First-principles data

GGA-PBEsol run on Pt5ZnAl2 [Cmmm, #65], lattice parameters set to Ni5ZnAl2 values finished: density of states within about 0.2 eV of the Fermi energy = 0.121 states/eV per atom
HSE06 hybrid DFT run on ordered Ta0.8Nb0.2W [P4/mmm, #123] finished: density of states within about 0.2 eV of the Fermi energy = 0.619 states/eV per atom
DFT-LDA run on HfZr2S3Te3 [Cm, #8], (001) in-plane biaxial strain of +2.4%, no out-of-plane cell relaxation finished: density of states within about 0.2 eV of the Fermi energy = 0.173 states/eV per atom
r2SCAN-L run on Zr3NbTi2Ge4 [Amm2, #38], (100)-plane biaxial strain: +0.8% finished: density of states within about 0.2 eV of the Fermi energy = 0.804 states/eV per atom
SG4 run on W5Ta [P4/mmm, #123], (001)-plane biaxial strain: -1% finished: density of states within about 0.2 eV of the Fermi energy = 0.395 states/eV per atom, E(ε) − E(0) = 5.468 meV atom⁻¹, avg. in-plane stress (+ = tension) = -5.570 GPa
MS2 run on NbAl8 [I4/mmm] finished: density of states within about 0.2 eV of the Fermi energy = 0.577 states/eV per atom
vdW-DF2 run on YRu2GeP [I4mm, #107] finished: density of states within about 0.2 eV of the Fermi energy = 0.347 states/eV per atom
r2SCAN meta-GGA run on MnFe3Si4 [R3], +1.6% biaxial strain in the (0001) plane, other dimensions held finished: density of states within about 0.2 eV of the Fermi energy = 0.592 states/eV per atom, spin polarisation near the Fermi level = -76.37 %, maximum local spin moment = 2.029 μ_B
GGA-PBEsol run on Ru4IrCo [P3m1, #156], uniaxial ε_[11-20] = -2.4%, ε_⊥ = 0 finished: density of states within about 0.2 eV of the Fermi energy = 0.867 states/eV per atom, spin polarisation near the Fermi level = -3.55 %, maximum local spin moment = 1.195 μ_B, E(ε) − E(0) = 15.75 meV atom⁻¹, uniaxial stress (+ tensile, − compressive) = -16.47 GPa
TM run on Ge3Sn4 [P-3m1, #164] (remark: doubtful: the average over energy may be far from the value at the Fermi level itself, and can even change the other way) finished: density of states within about 0.2 eV of the Fermi energy = 0.504 states/eV per atom
DFT-LDA run on Ca2AuGe2 [C2/m, #12] finished: density of states within about 0.2 eV of the Fermi energy = 0.299 states/eV per atom
HSE06 hybrid DFT run on Ta2CrRu [P4/mmm, #123] finished: density of states within about 0.2 eV of the Fermi energy = 0.198 states/eV per atom, Fermi-surface average of v_F = 5.598 10⁵ m/s, G_H = 131.1 GPa, aggregate Young's modulus Y (VRH) = 337.8 GPa, elastic stiffness c11 = 519.5 GPa, elastic stiffness c12 = 137.7 GPa
GGA-PBEsol run on La2Cr2CSi2 [I4/mmm, #139] finished: density of states within about 0.2 eV of the Fermi energy = 0.892 states/eV per atom
GGA-PBEsol run on tetragonal YSi2, (001)-plane biaxial strain: +3.6% finished: density of states within about 0.2 eV of the Fermi energy = 0.478 states/eV per atom, avg. in-plane stress (+ = tension) = 1.646 GPa
DFT-LDA run on Zr4RuPd [P4/mmm, #123] finished: density of states within about 0.2 eV of the Fermi energy = 0.846 states/eV per atom
AM05 run on Zr2SnC MAX phase finished: density of states within about 0.2 eV of the Fermi energy = 0.403 states/eV per atom
mBEEF run on Ni3Sb2 [Ibam, #72] finished: density of states within about 0.2 eV of the Fermi energy = 0.459 states/eV per atom
MS2 run on TaPt [Pm-3m] finished: density of states within about 0.2 eV of the Fermi energy = 1.321 states/eV per atom, Fermi-surface average of v_F = 4.609 10⁵ m/s
GGA-PBEsol run on Cu3Tl2SeS [R3m, #160] finished: density of states within about 0.2 eV of the Fermi energy = 0.237 states/eV per atom, G_H = 18.38 GPa, aggregate Young's modulus Y (VRH) = 47.49 GPa, elastic stiffness c11 = 61.01 GPa, elastic stiffness c12 = 28.81 GPa, elastic stiffness c13 = 24.16 GPa
r2SCAN meta-GGA run on Fe2Co5Ni [I4/mmm, #139], ε_[001] = -1%, uniaxial finished: density of states within about 0.2 eV of the Fermi energy = 0.569 states/eV per atom, spin polarisation near the Fermi level = -58.07 %, maximum local spin moment = 2.950 μ_B, orbital part of the moment on the most strongly magnetic element = 0.052 μ_B, E(ε) − E(0) = 0.403 meV atom⁻¹, uniaxial stress (+ tensile, − compressive) = -1.112 GPa
r2SCAN meta-GGA run on Ta6IrRh [Pm-3, #200], lattice parameters set to Mo6IrRh values finished: density of states within about 0.2 eV of the Fermi energy = 0.418 states/eV per atom
AM05+SOC run on Pd2Ni2Al [I4/mmm, #139] finished: density of states within about 0.2 eV of the Fermi energy = 0.991 states/eV per atom, maximum local spin moment = 0.532 μ_B, max. abs. orbital moment on a single atom = 0.057 μ_B
WC run on α-TiPt, ε_[010] = +1.5%, uniaxial finished: density of states within about 0.2 eV of the Fermi energy = 1.095 states/eV per atom, Fermi-surface average of v_F = 3.025 10⁵ m/s, uniaxial stress (+ tensile, − compressive) = 4.301 GPa
GGA-PBEsol run on orthorhombic RhGe, +1.5% [010]/[001] shear strain finished: density of states within about 0.2 eV of the Fermi energy = 0.451 states/eV per atom, E(ε) − E(0) = 0.861 meV atom⁻¹, shear component of the stress tensor = 1.235 GPa